Relaxed structures from a DFT study of the gas-phase protolysis TaCl3I2 + HI → TaCl2I3 + HCl

They can include metastable forms and fragments. Learned potentials proposed many of the starting structures.

A free molecule (3 Cl, 2 I and 1 Ta atoms, singlet), relaxed in ωB97X-D3(BJ):
6
pbc="F F F"
Ta -0.06 0.032 -0.006
Cl -2.037 1.13 -0.182
Cl 0.722 1.671 1.42
Cl -0.838 -1.603 -1.436
I 1.905 0.53 -1.647
I 0.308 -1.761 1.851

A free molecule (2 Cl, 3 I and 1 Ta atoms, singlet), relaxed in ωB97X-D3(BJ):
6
pbc="F F F"
Ta 0.002 0.001 0.001
Cl 0.304 1.978 1.148
Cl -0.311 -1.972 -1.153
I 1.976 0.614 -1.589
I 0.46 -1.346 2.185
I -2.432 0.724 -0.593
